r²SCAN+rVV10 gives the etch step *RuO + *F → RuOF(g) (the Ru is an adatom, and takes F from the terrace) on Ru(10-10) with 4.4 F per nm² on its terrace (0.92 nm² cell) (remark: its electronic state is in doubt; r2SCAN+rVV10's magnetism here may be an artefact; the saddle may be that of another motion) a Ru-F separation at the saddle point (bond formed in the reaction) of 3.87 Å, a Ru-F distance at the transition state, a bond that the reaction breaks, shorter of two of 1.91 Å, a Ru-F interatomic distance at the saddle point, longer of two bonds the reaction breaks of 2.82 Å and a lower bound on the imaginary frequency of the transition state of 78 cm-1.